{"compound": "CH₃NC(CH₃)NC adsorbed on the Co/Si termination of CoSi(100)", "method": "rev-vdW-DF2", "remark": "this method missed its lab check", "formation energy taking CH₄(g), NH₃(g) and H₂(g) as reference states [eV]": 4.50}